optB88-vdW gives HgSb2Se2Cl2 (C2/m) a theoretical band gap of 0.30 eV. r2SCAN meta-GGA gives AgHg2GaSe3S (Cm, #8) a theoretical band gap of 0.19 eV. HSE06 hybrid DFT predicts that SrCa3SiGeO8 (C2, #5) has a theoretical band gap of 5.55 eV. HSE06 hybrid DFT gives NaClF2 (P6_3/mmc, #194) a theoretical band gap of 4.42 eV.